Computed values

According to r2SCAN meta-GGA, Ti3Rh [Immm, no. 71] has a log moment slope with log volume of 4.76 and a hydrostatic bulk modulus of 151 GPa.
According to r2SCAN+U, BaIn2CrF8 [P-1] has a log moment slope with log volume of 0.02 and a hydrostatic bulk modulus of 33.5 GPa.
At the r2SCAN meta-GGA level, EuPt4In [F-43m, no. 216] shows a log moment slope with log volume of 0.04 and a hydrostatic bulk modulus of 160 GPa.
At the r2SCAN+U level, Ni2FeSnO6 [R3, no. 146] shows a log moment slope with log volume of 0.37 and a hydrostatic bulk modulus of 194 GPa.
At the r2SCAN meta-GGA level, Sr4MgIn [P4/mmm, no. 123] shows a log moment slope with log volume of 0.86 and a hydrostatic bulk modulus of 18.2 GPa.
At the r2SCAN meta-GGA level, RhIrO4 [Cmmm] shows a log moment slope with log volume of 1.52 and a hydrostatic bulk modulus of 272 GPa.
At the r2SCAN meta-GGA level, Ni [I4/mmm] shows a log moment slope with log volume of 0.73 and a hydrostatic bulk modulus of 213 GPa. In experiments on Ni (phase not stated), the bulk modulus is 183.6 GPa (single crystal, 300 K, cubic, derived from single-crystal elastic constants).
According to r2SCAN meta-GGA, ZnMn3Cr8S16 [R3m, no. 160] has a log moment slope with log volume of 0.39 and a hydrostatic bulk modulus of 89.5 GPa.
According to r2SCAN meta-GGA, MnNi3 [I4/mmm, no. 139] has a log moment slope with log volume of 0.47 and a hydrostatic bulk modulus of 188 GPa.
At the r2SCAN meta-GGA level, VNi5Al4 [P4/mmm] shows a log moment slope with log volume of 1.84 and a hydrostatic bulk modulus of 178 GPa.
At the r2SCAN meta-GGA level, BaCo2Ga2 [Fddd, no. 70] shows a log moment slope with log volume of 2.39 and a hydrostatic bulk modulus of 51.4 GPa.
According to r2SCAN meta-GGA, Mg2CoGe2 [C2/m, no. 12] has a log moment slope with log volume of 9.11 and a hydrostatic bulk modulus of 79.8 GPa.
According to r2SCAN meta-GGA, HfTi2ZnN [P4/mmm, no. 123] has a log moment slope with log volume of 3.41 and a hydrostatic bulk modulus of 165 GPa.
At the r2SCAN meta-GGA level, MgFeRh2 [Fm-3m, no. 225] shows a log moment slope with log volume of 0.44 and a hydrostatic bulk modulus of 171 GPa.
At the r2SCAN meta-GGA level, Ti2FePt [P4/mmm, no. 123] shows a log moment slope with log volume of 1.97 and a hydrostatic bulk modulus of 165 GPa.
At the r2SCAN meta-GGA level, WFe2Zn [Fm-3m, no. 225] shows a log moment slope with log volume of 1.45 and a hydrostatic bulk modulus of 180 GPa.